Simulation summary

r²SCAN run on Ba₂AuCu in R3m, +1.2% uniaxial strain along [1-100] (remark: without LO-TO splitting) finished: ω_max(Γ) = 132 cm^-1